Calculated properties

one Hf atom on free-standing pristine monolayer 1T-SnS2, where it lands by r²SCAN+rVV10 (remark: the spin state depends on the k-mesh) -> Hirshfeld moment of Hf 0.09 μB, net spin moment 2 μB